Computed values

Calculations on ScCoSi (P4/nmm, tetragonal) with r²SCAN yield a heat of formation of -0.7 eV atom⁻¹.

With r2SCAN+U, we obtain for HgAlCrF5 (Imma, orthorhombic) a heat of formation of -2.9 eV atom⁻¹.

With r2SCAN+rVV10, we obtain for Li5Pd6In5 (Pmmm, orthorhombic) (NM calculation) a heat of formation of -0.5 eV atom⁻¹.

With r²SCAN, we obtain for CaIrPb (Pnma, orthorhombic) a heat of formation of -0.4 eV atom⁻¹.

Calculations on B2 VRu (Pm-3m, cubic) with r²SCAN yield a heat of formation of -0.3 eV atom⁻¹.

Calculations on C14 MoBe2 (P6_3/mmc, hexagonal) with r²SCAN yield a heat of formation of -0.3 eV atom⁻¹.

Calculations on KNaAu2S4 (C2/m, monoclinic) with HSE yield a heat of formation of -0.6 eV atom⁻¹.

With r2SCAN+U, we obtain for FeCrVO7 (R3) a heat of formation of -1.9 eV atom⁻¹.

Calculations on Ta5VIrAu (Pmm2, orthorhombic) with r²SCAN yield a heat of formation of -0.3 eV atom⁻¹.

Calculations on La2NiReO6 (R-3, rhombohedral) with r2SCAN+U+rVV10 yield a heat of formation of -2.7 eV atom⁻¹.

Calculations on Li2MgCdSb2 (P-4m2, tetragonal) with HSE yield a heat of formation of -0.6 eV atom⁻¹.

With GGA-PBE, we obtain for IrBe (P213) a heat of formation of -0.4 eV atom⁻¹.

With r2SCAN+rVV10, we obtain for AgY2CuTe4 (P3m1) a heat of formation of -1.0 eV atom⁻¹.

With r²SCAN, we obtain for NaCdP (F-43m, cubic) a heat of formation of -0.4 eV atom⁻¹.

Calculations on Ba3SiO2 (Pm, monoclinic) with r²SCAN yield a heat of formation of -2.0 eV atom⁻¹.

With r2SCAN+U, we obtain for Rb4NiPd3F12 (R-3m, rhombohedral) a heat of formation of -2.3 eV atom⁻¹.

Calculations on Y4Si2Te9 (C2/m, monoclinic) with r2SCAN+rVV10 yield a heat of formation of -1.2 eV atom⁻¹.

With r2SCAN+rVV10, we obtain for KPt2AlO6 (P-31m) a heat of formation of -1.5 eV atom⁻¹.

Experiment gives VF4 (P21/c) a formation enthalpy of -321 kcal/mol, or -2.78 eV/atom (298 K). With r2SCAN+U, we obtain for VF4 (vanadium tetrafluoride) (Ima2, orthorhombic) a heat of formation of -3.0 eV atom⁻¹.

Calculations on NaTl2FeO6 (P21/c) with r2SCAN+U yield a heat of formation of -1.1 eV atom⁻¹.

With r²SCAN, we obtain for Li4Pd3O8 (R-3m, rhombohedral) a heat of formation of -1.1 eV atom⁻¹.

In experiments on CaFe2O4 (Pnma), the formation enthalpy is -1476.5 kJ/mol (298 K). Calculations on CaFe2O4 (calcium ferrite) (I4_1/amd, tetragonal) with GGA-PBE yield a heat of formation of -1.7 eV atom⁻¹.

Calculations on SrNi4 (R-3m, rhombohedral) with r²SCAN yield a heat of formation of 0.2 eV atom⁻¹.

With r2SCAN+U, we obtain for WMo2O6 (P4_2nm, tetragonal) a heat of formation of -2.1 eV atom⁻¹.